Crystal; Case; Functional; Remark; Ru 3d5/2 binding energy (referenced to the vacuum level of the adsorbate-free surface, calibrated to one measured line) [eV]
amorphous HfO2 with a surface OH density of 6.7 nm⁻²; "Ru atom (in a molecule with no bond to the surface; bonded to 10 C) of intact adsorbed Ru(EtCp)2, adsorption density 0.84 nm⁻²"; HSE06 ΔSCF on r2SCAN+rVV10 geometries; "its lab check passed, but had no case like this; one small patch, and a learned potential made the glass; its calibration, in a metal, may not carry over; less sure for a transition metal in a compound"; 284.91